First-principles data

Formula & Symmetry & Method & Result \\
\hline
intermetallic Fe$_{2}$PtAu & Pmmm & DFT (r2SCAN) & V$_{zz}$ at the Fe nucleus 4.46 ×10²¹ V/m²; Fe quadrupolar asymmetry parameter η$_{Q}$ 0.29 \\
AgCuSe (silver copper selenide) & Pnma & DFT (r2SCAN) & V$_{zz}$ at the Se nucleus 7.37 ×10²¹ V/m²; Se quadrupolar asymmetry parameter η$_{Q}$ 0.77 \\
ordered ScMg$_{0.25}$Zn$_{0.75}$ & P4/mmm & DFT (r2SCAN) & V$_{zz}$ at the Mg nucleus -0.17 ×10²¹ V/m²; Mg quadrupolar asymmetry parameter η$_{Q}$ 0.00; magnitude of e²qQ/h at the Mg site 0.827 MHz; frequency of the uppermost Mg NQR line 0.248 MHz \\
Nb3Mn7FeIn & P3m1 & DFT (r2SCAN) & V$_{zz}$ at the Fe nucleus -2.79 ×10²¹ V/m²; Fe quadrupolar asymmetry parameter η$_{Q}$ 0.19; V$_{zz}$ at the In nucleus 2.69 ×10²¹ V/m²; In quadrupolar asymmetry parameter η$_{Q}$ 0.20; magnitude of e²qQ/h at the In site 50.2 MHz; frequency of the uppermost In NQR line 8.34 MHz \\
CaYPt2 & P4/mmm & DFT (r2SCAN) & V$_{zz}$ at the Ca nucleus -0.31 ×10²¹ V/m²; Ca quadrupolar asymmetry parameter η$_{Q}$ 0.00; magnitude of e²qQ/h at the Ca site 0.303 MHz; frequency of the uppermost Ca NQR line 0.065 MHz; V$_{zz}$ at the Y nucleus 1.49 ×10²¹ V/m²; Y quadrupolar asymmetry parameter η$_{Q}$ 0.00 \\
intermetallic TiPd$_{2}$Zn & I4/mmm & DFT (r2SCAN) & V$_{zz}$ at the Ti nucleus 0.20 ×10²¹ V/m²; Ti quadrupolar asymmetry parameter η$_{Q}$ 0.00; magnitude of e²qQ/h at the Ti site 1.17 MHz; frequency of the uppermost Ti NQR line 0.250 MHz; V$_{zz}$ at the Pd nucleus -2.50 ×10²¹ V/m²; Pd quadrupolar asymmetry parameter η$_{Q}$ 0.00 \\
barium strontium bismuth oxide (Ba$_{2}$SrBiO$_{6}$) & R$\bar{3}$ & DFT (r2SCAN) & V$_{zz}$ at the O nucleus 5.96 ×10²¹ V/m²; O quadrupolar asymmetry parameter η$_{Q}$ 0.21; magnitude of e²qQ/h at the O site 3.69 MHz; frequency of the uppermost O NQR line 1.10 MHz \\
barium platinum hafnium oxide (Ba$_{2}$PtHfO$_{6}$) & Fm$\bar{3}$m & DFT (r2SCAN) & V$_{zz}$ at the Ba nucleus 0.00 ×10²¹ V/m²; V$_{zz}$ at the Pt nucleus 0.00 ×10²¹ V/m²; V$_{zz}$ at the Hf nucleus 0.00 ×10²¹ V/m²; V$_{zz}$ at the O nucleus 11.7 ×10²¹ V/m²; O quadrupolar asymmetry parameter η$_{Q}$ 0.00; magnitude of e²qQ/h at the O site 7.23 MHz \\
Li3Tl3MgCl8 & R-3m & r2SCAN+rVV10 & V$_{zz}$ at the Li nucleus -0.019 ×10²¹ V/m²; Li quadrupolar asymmetry parameter η$_{Q}$ 0.91; magnitude of e²qQ/h at the Li site 0.018 MHz; frequency of the uppermost Li NQR line 0.010 MHz; V$_{zz}$ at the Tl nucleus -11.5 ×10²¹ V/m²; Tl quadrupolar asymmetry parameter η$_{Q}$ 0.07 \\
intermetallic Ca$_{8}$PdAg$_{2}$ & Cm & DFT (r2SCAN) & V$_{zz}$ at the Pd nucleus -1.50 ×10²¹ V/m²; Pd quadrupolar asymmetry parameter η$_{Q}$ 0.00; magnitude of e²qQ/h at the Pd site 24.0 MHz; frequency of the uppermost Pd NQR line 7.19 MHz; V$_{zz}$ at the Ag nucleus -6.34 ×10²¹ V/m²; Ag quadrupolar asymmetry parameter η$_{Q}$ 0.72 \\
K4LiCu3F12 & Im-3m & DFT (r2SCAN) & V$_{zz}$ at the K nucleus -0.36 ×10²¹ V/m²; K quadrupolar asymmetry parameter η$_{Q}$ 0.81; magnitude of e²qQ/h at the K site 0.532 MHz; frequency of the uppermost K NQR line 0.293 MHz; V$_{zz}$ at the Li nucleus -0.067 ×10²¹ V/m²; Li quadrupolar asymmetry parameter η$_{Q}$ 0.00 \\
CaLaMnCrO$_{6}$ & Pc & r2SCAN+U & V$_{zz}$ at the Cr nucleus 0.161 ×10²¹ V/m²; Cr quadrupolar asymmetry parameter η$_{Q}$ 0.51; magnitude of e²qQ/h at the Cr site 0.583 MHz; frequency of the uppermost Cr NQR line 0.304 MHz \\